{"formula": "MoVRuC", "sg": "P-3m1", "xc": "HSE06", "remark": "doubtful: it includes the strain energy of another functional's geometry", "ΔE_f [eV/atom]": -0.23}
{"formula": "MoVSe2Te2", "sg": "P3m1", "xc": "LAK", "remark": "doubtful: it includes the strain energy of another functional's geometry", "ΔE_f [eV/atom]": -0.46}
{"formula": "LiAuSn", "sg": "P63/mmc", "xc": "OFR2", "ΔE_f [eV/atom]": -0.42}
{"formula": "GeSi4C5", "sg": "I-4m2", "xc": "r2SCAN", "ΔE_f [eV/atom]": -0.22}
{"formula": "SnPb4Se2Te3", "sg": "R3m", "xc": "AM05", "remark": "doubtful: it includes the strain energy of another functional's geometry", "ΔE_f [eV/atom]": -0.46}
{"formula": "SrCaCd", "sg": "P4/nmm", "xc": "HSE06", "ΔE_f [eV/atom]": -0.19}
{"formula": "Cu3Ag", "sg": "I4/mmm", "xc": "HSE06", "ΔE_f [eV/atom]": 0.07}
{"formula": "zinc indium selenide", "sg": "P-42m", "xc": "PET-OMAD-S (machine-learned potential)", "ΔE_f [eV/atom]": -0.56}